With r2SCAN ΔSCF on r2SCAN+rVV10 geometries, we obtain for a Ru atom (bonded to H and 6 C, and to 3 Ru of the surface) of intact adsorbed RuCp2 on bare Ru(0001) (coverage 0.99 per nm²) (remark: not checked against measurements; partly dissociated, with a bond stretched by over 18%; less sure for a transition metal in a compound) a core-level Ru 3d5/2 binding-energy shift (relative to Ru bonded to 10 C in gaseous RuCp2, after adding the adsorbate-free surface's work function) of -0.81 eV, an initial-state part of the Ru 3d5/2 shift (relative to Ru bonded to 10 C in gaseous RuCp2, after adding the adsorbate-free surface's work function) of 2.40 eV and a final-state (screening) part of the Ru 3d5/2 shift (relative to Ru bonded to 10 C in gaseous RuCp2, after adding the adsorbate-free surface's work function) of -3.21 eV.

Calculations on the reaction NiCl2* → NiCl* + Cl* on Ni-terminated δ-Ni2Si(100) (axes b < a < c) precovered with 7.6 CH3 per nm² (1.05 nm² cell) with harmonic transition-state theory on r2SCAN+rVV10//rev-vdW-DF2 (remark: the same calculation in rev-vdW-DF2 missed its lab check on clean surfaces' barriers; the saddle has no imaginary mode on a rigid slab; the layer rearranges into a higher form than its reference, and a lower one may exist; the search may have missed a lower arrangement of the layer) yield a lg(k_fwd/s⁻¹) at 200 °C of 9.7, a lg(k_fwd/s⁻¹) at 300 °C of 10.2, a lg(k_fwd/s⁻¹) at 400 °C of 10.5 and a log10 of the reactive sticking coefficient at 300 °C, neglecting site blocking by the layer of 0.0.

With HSE06-D3(BJ)//r2SCAN+rVV10, we obtain for the reaction O-H* + O-Pd(acac)* → (O)2Pd* + Hacac (later ligand exchange; following O-H* + Pd(acac)2 → O-Pd(acac)* + Hacac; the grafted Pd is bonded to one O and one OH of the surface) on OH-functionalized amorphous SiO2 (4.1 groups/nm²) (slab area 1.45 nm² per cell) (remark: one patch of a glass that a learned potential made; the initial surface has a lower form) a computed E_gap (thin slab, incl. surface states, before reaction) of 4.12 eV, an ε_HOMO of the starting slab relative to the vacuum level of -6.74 eV and a lowest unoccupied energy level of the starting slab with respect to vacuum of -2.62 eV.

With DD-PBE0 on HSE06 geometries, we obtain for substitutional osmium on the zirconium site (Os_Zr) in monoclinic zirconium oxide (#14) (charge +1, spin 3/2, about C1 symmetry, nucleus: Zr with 7 O at 2.04 to 2.25 Å, 3.22 Å from the atom with the most spin) (remark: not checked against measurements; the sign means little, as η is near 1) a ⁹¹Zr nuclear quadrupole coupling constant (NQCC) of -18.2 MHz.

With ωB97M-V//r2SCAN+rVV10, we obtain for the ligand transfer Cl* + H(Me2amd) → Me2amd* + HCl (Me2amd = N,N'-dimethylacetamidinate), which hands Me2amd to a top Hf atom (originally bonded to 4 O and 3 Cl) on m-HfO2(-111) chlorinated to 9.2 Cl per nm² (1.31 nm^2 surface supercell) (remark: not checked against measurements; includes the strain of a crowded layer) a binding energy of the reactant on the surface before reaction (negative if bound) of -0.55 eV and a reaction energy from the separated reactants to the separated products, in the surface's lowest form found of 0.98 eV.

Calculations on an O atom (bonded to 1 In and 2 Ga; 2.83 Å from the defect) at an O vacancy holding one H (charge -1; as H on metal; the missing O was bonded to 3 In and 1 Zn; nearest metals In at 2.0 Å, Zn at 2.2 Å, In at 2.3 Å, In at 2.3 Å and Ga at 3.0 Å) in non-crystalline In–Ga–Zn oxide with [In]:[Ga]:[Zn] = 3:1:1 with LAK on r2SCAN geometries (remark: such values missed their lab check; a learned potential made the glass; it may ionize in a larger cell; metals trap two of the electrons, and in HSE06 such forms are almost never as stable as charge +1; includes a lasting rearrangement of the glass) yield a NQCC C_Q for ¹⁷O of 4.23 MHz.

Calculations on antipolar orthorhombic (Pbca) ZrO2 with Al on 12.5% of the cation sites and compensating vacancies on 3.12% of the O sites, with the dopants filling adjacent cation planes in turn, normal to the polar phase's a axis (stress-free, Zr28Al4O62 cell) with r2SCAN+rVV10 (remark: not checked against measurements) yield a shortest edge length of the pseudo-cubic unit cell of 5.020 Å, a b_pc (a_pc ≤ b_pc ≤ c_pc) of 5.064 Å and a maximum pseudocubic lattice parameter of 5.184 Å.

Calculations on cation-codoped polar orthorhombic Hf0.5Zr0.5O2 containing Mg (6.25% of cation sites) and Ta (12.5% of cation sites) (zero external stress, one Hf13Zr13Ta4Mg2O64 SQS supercell, one domain, index 1 for the long axis and 3 for the polar axis, pointing along P relative to fluorite) with HSE06 (remark: not checked against measurements) yield an elastic stiffness coefficient c11 (Voigt notation) of 311 GPa, an elastic stiffness coefficient c22 (Voigt notation) of 393 GPa, an elastic stiffness coefficient c33 (Voigt notation) of 388 GPa, an elastic stiffness coefficient c23 (Voigt notation) of 123 GPa, an elastic stiffness coefficient c13 (Voigt notation) of 79 GPa and an elastic stiffness coefficient c12 (Voigt notation) of 118 GPa.

Calculations on an O atom (bonded to 1 In and 3 Zn; 2.57 Å from the defect) at an O vacancy (charge +2; the missing O was bonded to 4 Zn; nearest metals Zn at 1.7 Å, Zn at 2.4 Å, Zn at 2.7 Å, Zn at 2.9 Å and In at 3.1 Å) in amorphous oxide of In and Zn in the atomic ratio 1:5 with r2SCAN (remark: such values missed their lab check; a learned potential made the glass; includes a lasting rearrangement of the glass; the sign means little, as η is near 1) yield a NQCC C_Q for ¹⁷O of -2.03 MHz and a η (EFG) of 0.96.

With PBEsol, we obtain for substitutional Os on the Ir site at the 1/2⟨110⟩ 60° dislocation in iridium (#225) (b = 1/2⟨110⟩, line direction ⟨110⟩, slip plane (111), defect spacing of 8.1 Å along the line) a distance from the dislocation core center to the most stable site of 2.1 Å and a ΔV/V (Voronoi) of its most favorable site in the clean core of 4.3 %.

Calculations on gaseous Ti(CH3)3Cp with ωB97X-D3(BJ) yield an electric dipole moment of 1.09 D.

Calculations on the reaction PH3(g) → PH2* + H* (dissociative adsorption) at two neighbouring top atoms (bare Si and bare Si) on otherwise H-covered 4H-SiC(0001) (0.98 nm² cell) with transition-state theory on HSE06-D3(BJ)//r2SCAN+rVV10 (remark: r2SCAN+rVV10 missed its lab check on barriers; a spin crossing wasn't calculated) yield a log₁₀ of the first-order rate constant for reaction from the adsorbed state, in s⁻¹, at 1600 °C of 12.7.